First-principles data

cubic Ca6Ag16N (Im-3m, No. 229); DFT-r2SCAN; mean Bader charge (Ca): 1.41 e; mean Bader charge (Ag): -0.40 e; mean Bader charge (N): -2.11 e
monoclinic Ca8Pd2Sb (C2/m, No. 12); DFT-r2SCAN; mean Bader charge (Ca): 1.14 e; mean Bader charge (Pd): -3.34 e; mean Bader charge (Sb): -2.43 e
Zn11Ga17Al (Cm); DFT-r2SCAN; mean Bader charge (Zn): -0.01 e; mean Bader charge (Ga): -0.04 e; mean Bader charge (Al): 0.91 e
monoclinic RbLiSrCl4 (P21/m, No. 11); r2SCAN+rVV10; mean Bader charge (Rb): 0.88 e; mean Bader charge (Li): 0.89 e; mean Bader charge (Sr): 1.63 e; mean Bader charge (Cl): -0.85 e
monoclinic C15H22O2 (P21, No. 4); r2SCAN+rVV10; mean Bader charge (C): 0.12 e; mean Bader charge (H): 0.03 e; mean Bader charge (O): -1.21 e
orthorhombic Sr3Pt4Ge4 (Immm, No. 71); DFT-r2SCAN; mean Bader charge (Sr): 1.44 e; mean Bader charge (Pt): -1.06 e; mean Bader charge (Ge): -0.02 e
orthorhombic Ba3FeO5 (Fmmm, No. 69); r2SCAN+U; mean Bader charge (Ba): 1.56 e; mean Bader charge (Fe): 1.73 e; mean Bader charge (O): -1.28 e
orthorhombic NaPd3Si2 (Imm2, No. 44); DFT-r2SCAN; mean Bader charge (Na): 0.83 e; mean Bader charge (Pd): -0.62 e; mean Bader charge (Si): 0.51 e